DFT results

formula  case  theory  remark  closest Al-Ni contact of the antisite atom [Å]  closest Al-Ru contact of the antisite atom [Å]  shortest Al-Al bond length at the antisite atom [Å]  Bader charge of the Al antisite [e]  Voronoi atomic volume of the antisite Al atom [Å3]
Al incorporated on an interfacial Ni lattice site in a commensurate NiAl(110)/Ru(0001) heterostructure  most stable site, one antisite atom per 0.93 nm², matched at 8:15 surface cells, rotated by 30°, Ru strained by -0.2% and -2.2%  r2SCAN  an idealized interface, with no sites tried inside the Ru  2.36  2.42  2.60  1.48  13.2